{"formula": "(001) ordered PbS0.2Se0.8 surface", "sg": "I4/m, no. 87", "case": "12.1 Å film", "xc": "PBEsol", "surface energy σ [J/m2]": 0.25}